{"formula": "orthorhombic strontium tin oxide", "sg": "Pnma, orthorhombic", "case": "O 1s, reference: IrO2, in space group 136", "xc": "r2SCAN", "VBM-referenced binding energy (BE) [eV]": 527.91, "shift in binding energy [eV]": -2.09, "initial-state component of the XPS chemical shift [eV]": -3.76, "core-hole screening contribution to the binding energy shift [eV]": 1.66}